Computed values

Compound	Space group	System	Method	Remark	Result	experiment
Y3Sc2InN6	P3m1, No. 156	+1% biaxial strain in (0001), no Poisson relaxation	PBE	-	average electron effective mass 0.33 m_0	-
Sn3Ge2SiN8	C2/m	-	PET-OMat-S (machine-learned potential)	-	lowest zone-center optical phonon frequency (negative if imaginary) 128.6 cm-1	-
3C-aluminium nitride	-	biaxially strained by -1.6% in the (001) plane	PBEsol	-	crystal density 3.296 g cm⁻³; nearest-neighbor distance averaged over all atoms 1.886 angstrom; shortest N–neighbor distance in the first coordination shell 1.886 angstrom; first-shell N bond distance (max.) 1.886 angstrom; out-of-plane strain normal to (001) 1.696 %	unstrained AlN (point group 6mm, P63mc): density = 3.26 g/cm³
K2NiF4-type Ba2ZrO4	-	-	PBEsol	doubtful: it includes the strain energy of another functional's geometry	formation energy -3.15 eV/atom	-
h-boron nitride	P63/mmc, No. 194	ε = +1.5% along [1-100], all other strain components zero	PW91	-	theoretical bandgap 3.45 eV	unstrained BN (hexagonal, P63/mmc): band gap = 6.4 eV (approximate)
beta-cristobalite silicon(IV) oxide	I-42d, No. 122	biaxially strained by +1% in the (001) plane	HSE06@PBE	-	theoretical bandgap 7.48 eV	unstrained SiO2 (amorphous, fused silica): band gap = 9.0 eV (298 K)
V3Sb	Pm-3n, No. 223	cell parameters taken from Ti3Sb	PBE	doubtful	near-Fermi-level density of states (DOS, window half-width ≈ 0.2 eV) 0.796 states/eV per atom	-
NaLi2Bi3S6	C2/m, No. 12	biaxially strained by +3% in the (010) plane	PBE+D4	-	volume per atom 22.9 A^3/atom	-
ordered Cd0.25Hg0.25Zn0.5S	Cm, No. 8	-	PBEsol	-	volume per atom 22.1 A^3/atom	-
thortveitite-type magnesium diarsenate	-	biaxially strained by +2% in the (001) plane	PBE	-	strain energy 3.920 meV per atom; average in-plane stress (tensile positive) 2.676 GPa	-
Ga3Al3P5As	Pmm2, No. 25	uniaxial strain ε = +1% along [100]	PBE	-	average electron effective mass 0.18 m_0	-
WPt	P4/mmm, No. 123	-	PBE	-	volume per atom 15.6 A^3/atom	-
ordered InP0.5Sb0.5	R3m, No. 160	pressure: 8 GPa	LDA	-	near-Fermi-level density of states (DOS, window half-width ≈ 0.2 eV) 0.031 states/eV per atom	-
HfSSe	P2/m, No. 10	uniaxial strain ε = -1% along [001]	HSE06@PBE	-	theoretical bandgap 1.13 eV	-
cobalt triphosphide (CoP3)	Im-3, No. 204	-	SevenNet-0 (machine-learned potential)	-	formation energy -0.51 eV/atom	formation enthalpy = -65 kcal/mol (298 K)
chromium(III) oxide chloride (CrOCl)	-	two-dimensional (2D) nanosheet, in-plane strain: +0.8%, biaxial	HSE06	-	conduction band minimum below the vacuum level 4.30 eV	-